Formula  Space group  Case  Method  Lattice constant a [Å]  Lattice constant b [Å]  Lattice constant c [Å]  Density [g/cm³]  Mean distance to the nearest neighbour [Å]  Shortest distance from Ba to its first shell of neighbours [Å]
Ba₂SrTi₃O₉  Pm, No. 6  -2.4% biaxial strain in the (001) plane  r2SCAN  3.899  3.861  12.44  5.764  2.058  2.749